Crystal	System	Theory	Remark	Mean net Bader charge on the cations of cation layer 1 [e]	Mean net Bader charge on the cations of cation layer 2 [e]	Mean net Bader charge on the cations of cation layer 3 [e]	Mean net Bader charge on the cations of cation layer 4 [e]	Mean net Bader charge on the cations of cation layer 5 [e]	Mean net Bader charge on the cations of cation layer 6 [e]
Pt(111)/w-Al0.67Sc0.33N(0001)/Pt(111) capacitor in short circuit	8 cation planes thick, ordered alloy with zigzag chains of the rarer cation, fcc Pt strained to fit the film, abrupt single-domain model, polarized from bottom to top, with one added H atom in the layer of cation plane 4 from the bottom, one per 55 Å², neutral cell, planes counted from the interface that the polarization points away from	r2SCAN+rVV10	not checked against measurements	2.23	2.23	2.23	2.23	2.23	2.22
short-circuited W(110)/Hf0.5Zr0.5O2(001)/W(110) capacitor with a polar Pca2_1 film	film of 8 cation layers, cation-ordered alloy, lattice-matched bcc W, sharp interfaces and a single domain, cubic fluorite as the P = 0 reference, upward polarization, one extra H atom between bottom-counted cation planes 6 and 7, areal density (1/79) Å⁻², no net charge in the cell, plane numbering starting at the interface P points away from	r2SCAN+rVV10	not checked against measurements	2.44	2.67	2.67	2.67	2.67	2.67